Simulation summary

We ran optB88-vdW//rev-vdW-DF2 on Al(dmap)Cl adsorbed on Al-terminated θ-CuAl2(001) (dmap: 1-dimethylamino-2-propoxide) (remark: the same calculation in rev-vdW-DF2 missed its lab check) and found that its formation energy (against Al(s), CH4(g), H2O(g), NH3(g), HCl(g) and H2(g)) is -0.04 eV.
We ran transition-state theory on r²SCAN+rVV10 on the reaction [C6H13S]* + MoCl5 → Cl* + [C6H13S]MoCl4 at a full inhibitor layer of hexanethiol (bound by HexSH → C6H13S* + ½ H2; 5.6 per nm²), less one molecule per cell, on clean TiN (100) facet (in-plane cell area 1.78 nm², pressure of the gas 10 Pa) (remark: not checked against measurements; from a constrained structure, not a true saddle; the adsorbed precursor is ionized, so this holds only at about one per cell; the products lie above the transition state; with estimated vibrations) and found that its log10 of the net rate per site in s⁻¹ at 250 °C, ignoring competing reactions is 4.1, its log10 of the net rate per site in s⁻¹ at 400 °C, ignoring competing reactions is 3.5 and its log10 of the net rate per site in s⁻¹ at 550 °C, ignoring competing reactions is 2.7.
When Ti-doped Σ5 (310)[001] symmetric tilt grain boundary in fcc Rh (on Rh sites, solute coverage 4.38 atoms/nm²) is calculated with r²SCAN, the shortest titanium-rhodium distance is 2.59 Å, the q_Bader(Ti solute) is 1.56 e and the Δδn (normal expansion, relative to clean GB) is 0.02 Å.
We ran LAK on r²SCAN geometries on an In atom (neighbours O at 2.06, 2.10, 2.18, 2.23, 2.32 and 2.33 Å; nearest metal Ga at 2.98 Å; 5.95 Å from the defect) at an O vacancy (charge +1; the missing O was bonded to 4 Ga; nearest metals Ga at 1.9 Å, Ga at 2.3 Å, Ga at 2.3 Å, Ga at 2.4 Å and Ga at 3.2 Å) in amorphous In-Ga oxide (In:Ga = 1:2) (remark: not checked against measurements; a learned potential made the glass; the isotropic part lacks core polarization; this form is never the stable one in HSE06) and found that its isotropic hyperfine parameter a for In-115 is 16.6 MHz, its principal ¹¹⁵In hyperfine coupling constant of least magnitude is 13.8 MHz, its principal value of A(¹¹⁵In) with the second-largest magnitude is 14.5 MHz and its ¹¹⁵In A-tensor principal value (largest by absolute value) is 21.7 MHz.
We ran PW6B95-D3(BJ)//ωB97X-D3(BJ) on the gas-phase reaction Si(OCH3)3(CH2CH2CH3) + SiH(OSiH3)3 → Si(OCH3)2(CH2CH2CH3)(Si(OSiH3)3) + CH3OH (second reactant: a molecular model of a hydride; surface modeled: silica) (remark: not checked against measurements) and found that its ΔrH(298 K) is 126.5 kJ/mol.
We ran RPBE on As-for-Si substitution at the (103)[010] symmetric tilt grain boundary in MoSi₂ with the C11b structure (one segregated atom for every 0.99 nm² of boundary) (remark: not checked against measurements) and found that its Rice-Wang ΔW_sep per solute, no solute migration to a better surface site after cleavage (< 0 embrittling) is -1.08 eV.
We ran HSE06 ΔSCF on r²SCAN+rVV10 geometries on an N atom (in a molecule with no bond to the surface; bonded to 3 C; accepting an H bond from O) of intact adsorbed NMe3 on (101) face of alpha-cristobalite SiO₂ carrying 4.9 hydroxyls per square nanometre as single silanols (0.61 nm⁻² coverage) (remark: its lab check passed, but had no case like this) and found that its BE(N 1s) relative to E_vac of the surface prior to adsorption (single-line experimental calibration) is 405.64 eV.
When Hf(NO3)4 adsorbed on a full inhibitor layer of acetic acid (bound by AcOH + NH2* → C2H3O2* + NH3; 4.3 per nm²), less one molecule per cell, on amorphous Si₃N₄, surface groups: 4.3 NH₂/nm² + 4.3 NH/nm² (1.16 nm² surface unit cell) is calculated with transition-state theory on HSE06-D3(BJ)//r²SCAN+rVV10 (remark: not checked against measurements; one patch of a glass that a learned potential made; the slab has a lower form; with estimated vibrations), the activation energy for molecular desorption from the Arrhenius equation at 250 °C is 1.12 eV, the log10 of the molecular desorption rate constant in s⁻¹ at 150 °C is 7.0, the log10 of the molecular desorption rate constant in s⁻¹ at 250 °C is 9.6 and the log10 of the molecular desorption rate constant in s⁻¹ at 350 °C is 11.3.
We ran scalar-relativistic CCSD(T) on a single gas-phase pair of neutral Ca and Se atoms (pair energy minus the sum of the isolated-atom energies, lowest state found) (remark: not checked against measurements) and found that its V(r = 1.6 Å) is 10.96 eV, its V(r = 1.8 Å) is 3.380 eV, its V(r = 2 Å) is -0.463 eV and its V(r = 2.2 Å) is -2.178 eV.
When N-doped amorphous Ga-Zn-O (one N_O, Ga:Zn = 2:1) (for EF at the conduction band minimum and ½N₂ and ½O₂ reservoirs, at the oxygen site formerly bound to gallium at 1.84, 1.86 and 1.89 Å) is calculated with r²SCAN (remark: a learned potential made the glass; not checked against measurements, and a related check on crystals missed; a single hole may be bound too weakly; one site in one model), the formation energy in charge state 0 is 4.48 eV.
We ran r²SCAN on r²SCAN+rVV10 geometries on a C atom (bonded to 2 H and 2 C; one of 2 alike) of intact adsorbed (benzene)(1,3-cyclohexadiene)ruthenium on clean (110)-oriented RuAl surface (1.00 nm⁻² coverage) (remark: partly dissociated, with a bond stretched by over 18%; at best metastable, as a reacted form is lower; the hole is probably overscreened in this small cell; a charge-transfer final state, so the main line may lie higher) and found that its Bader charge on core-ionised C, counting the hole's positive charge is -1.03 e and its extra electrons in the adsorbate's Bader volumes with the core hole relative to the ground state (overestimate of charge transfer) is 0.81.
When the reaction HfCl4 → HfCl3* + Cl* at a full inhibitor layer of 1,2,4-triazole (bound by triazole → C2H3N3*; 2.7 per nm²), less one molecule per cell, on bare W(110) (1.48 nm² cell) is calculated with r²SCAN+rVV10 (remark: an unconfirmed saddle), the Bader charge of the reacting W atom at the transition state is 0.18 e, the Bader charge of the reacting Hf atom at the transition state is 2.10 e and the Bader charge of the reacting Cl atom at the transition state is -0.65 e.
When h-BN-like Al₀.₆₇Sc₀.₃₃N with 12.5% Hf and 4.17% compensating vacancies on the cation sublattice, constrained to be planar (unstressed, disorder represented by a single Al₂₄Sc₁₆Hf₆N₄₈ quasirandom cell) is calculated with r²SCAN+rVV10, the Bader charge of Al (average) is 2.51 e, the Bader charge of Sc (average) is 1.89 e, the Bader charge of Hf (average) is 2.33 e and the Bader charge of N (average) is -2.17 e.
When an O atom (neighbours Zn at 1.96 Å (which has 4 O), Ga at 2.07 Å (5 O), In at 2.28 Å (6 O), In at 2.31 Å (5 O); 2.84 Å from the defect) at an O vacancy holding two H (charge +1; as one H on metal and a hydroxyl; the missing O was bonded to 1 In and 2 Ga; nearest metals Ga at 2.0 Å, Ga at 2.2 Å, In at 2.3 Å, Zn at 2.9 Å and Zn at 3.0 Å) in InGaZnO₄ (amorphous) is calculated with HSE06 on r²SCAN geometries (remark: not checked against measurements; a learned potential made the glass; it may ionize in a larger cell; this form is never the stable one in HSE06), the isotropic ¹⁷O hyperfine constant a_iso is -73.1 MHz, the smallest-magnitude principal value of the ¹⁷O hyperfine tensor is -64.8 MHz, the principal value of A(¹⁷O) with the second-largest magnitude is -64.9 MHz and the largest-magnitude principal value of the ¹⁷O hyperfine tensor is -89.7 MHz.
We ran r²SCAN+rVV10//rev-vdW-DF2 on adsorbed CHCHCCCHO on Mo(321) (remark: the same calculation in rev-vdW-DF2 missed its lab check) and found that its reaction energy to form it from the gases CH₄, H₂O and H₂ is 3.86 eV.
We ran LAK on AuPb₃ [I4̄2m] (at the r2SCAN equilibrium geometry) and found that its average Fermi velocity is 6.33 ×10⁵ m/s.